First-principles data

- Ga5Al2P2As5 (space group R3m): MACE-MPA-0 (machine-learned potential) elastic stiffness constant C44 32.97 GPa, ν (Hill average) 0.289, empirically estimated Vickers hardness 5.650 GPa, longitudinal wave speed cL in a polycrystal 5.367 km s⁻¹, speed of sound (shear waves, polycrystal) 2.926 km s⁻¹, θD from the mean sound velocity 342.8 K
- In2Ga2S3Se (space group P3m1): PET-MAD-S 1.6+D3(BJ) (machine-learned potential) elastic stiffness constant C44 9.76 GPa, ν (Hill average) 0.267
- gold (Au) (space group #225): vdW-DF-cx elastic stiffness constant C44 63.76 GPa, ν (Hill average) 0.404, longitudinal wave speed cL in a polycrystal 3.561 km s⁻¹, speed of sound (shear waves, polycrystal) 1.429 km s⁻¹, θD from the mean sound velocity 186.7 K [expt.: C44 42.4 GPa (cubic, 298 K), Poisson's ratio 0.42 (fcc, as drawn), longitudinal speed of sound 3240 m/s (293 K, hard-drawn), transverse speed of sound 1.2 km/s (approximate), Debye temperature 162 K (calorimetric, limit T to 0 K)]
- Rh (space group Fm-3m): PBE elastic stiffness constant C44 182.1 GPa, ν (Hill average) 0.251, longitudinal wave speed cL in a polycrystal 6.127 km s⁻¹, speed of sound (shear waves, polycrystal) 3.531 km s⁻¹, θD from the mean sound velocity 482.0 K [expt.: C44 184 GPa (single crystal), Poisson's ratio 0.27, longitudinal speed of sound 6 km/s, transverse speed of sound 3.64 km/s, Debye temperature 480 K (fcc)]
- fluorite-type In₂Au: PBE elastic stiffness constant C44 19.22 GPa
- Pb6C5Ge (space group R3): PET-MAD-S 1.6 (machine-learned potential) elastic stiffness constant C44 32.56 GPa, ν (Hill average) 0.257, longitudinal wave speed cL in a polycrystal 3.702 km s⁻¹, speed of sound (shear waves, polycrystal) 2.116 km s⁻¹, θD from the mean sound velocity 254.2 K
- Cd₇HgS₆Te₂ (space group #156): SevenNet-0 (machine-learned potential) elastic stiffness constant C44 10.69 GPa, ν (Hill average) 0.371, longitudinal wave speed cL in a polycrystal 3.423 km s⁻¹, speed of sound (shear waves, polycrystal) 1.550 km s⁻¹, θD from the mean sound velocity 170.0 K
- MoSiC₂ (space group #156): PET-OMat-S (machine-learned potential) elastic stiffness constant C44 45.64 GPa, ν (Hill average) 0.365, longitudinal wave speed cL in a polycrystal 7.364 km s⁻¹, speed of sound (shear waves, polycrystal) 3.396 km s⁻¹, θD from the mean sound velocity 502.9 K